## Mn2Cu2N (space group P4/mmm)
LDA results
remark: doubtful: it includes the strain energy of another functional's geometry
mixing energy relative to Cu₄N and Mn₄N in the Pm3̄m structure: 83.14 meV per atom